{"compound": "a-In-Zn-O (cation ratio In:Zn = 1:5)", "system": "Zn atom (bonded to 4 O; 3.35 Å from the defect) (the lower in coupling of 2 such) at an O vacancy (charge 0; the missing O was bonded to 2 In and 2 Zn; nearest metals In at 1.7 Å, Zn at 1.9 Å, Zn at 2.1 Å, In at 2.9 Å and Zn at 3.2 Å)", "method": "HSE06 on r²SCAN geometries", "remark": "such values missed their lab check; a learned potential made the glass; it may ionize in a larger cell", "nuclear quadrupole coupling constant C_Q of ⁶⁷Zn [MHz]": 14.8}